With r2SCAN+rVV10, we obtain for centrosymmetric orthorhombic (Pbcn) HfO₂ with Al dopants on 6.25% of the metal sites and dopant-compensating vacancies on 1.56% of the O sites (coherent with the (111) plane of the polar phase at +3% biaxial strain, in its own most stable orientation, one SQS supercell (Hf₃₀Al₂O₆₃)) (remark: not checked against measurements) a calculated band gap (counting any defect levels) of 4.38 eV. With RPBE//r2SCAN+rVV10, we obtain for the reaction Zr* + F* + SiCl4(g) → ZrCl* + SiFCl3(g) at the added Zr atom (originally bonded to 6 F) on β-ZrF₄(100) with one extra ZrF₄ unit (simulation cell with a 1.54 nm² cross-section parallel to the surface) (remark: not checked against measurements) a reaction energy of the ligand's uptake of -0.10 eV. With PBEsol ΔSCF on r2SCAN+rVV10 geometries, we obtain for a surface O atom (bonded to H and Si, and to Mo of the adsorbate; donating an H bond to O; 0.2 Å above the adsorbate-free surface's top heavy atom) beside intact adsorbed MoOCl4 on hydroxylated α-quartz SiO₂(0001) (9.7 geminal OH/nm²) (coverage = 0.70/nm2) (remark: its lab check passed, but had no case like this) a core-level O 1s binding energy (from the vacuum level of the adsorbate-free surface, calibrated to one measured line) of 538.57 eV and a core-level O 1s binding-energy shift (relative to the substrate's own line) of 0.59 eV. Calculations on H abstraction from N₂H₄* by Me-amd* yielding NH₂NH* and HMe-amd* on the (111) surface of nickel (HMe-amd: N,N'-dimethylacetamidine, Me-amd: N,N'-dimethylacetamidinate) with optB88-vdW//rev-vdW-DF2 (remark: not checked against measurements) yield a reaction energy (each species adsorbed separately) of -0.18 eV.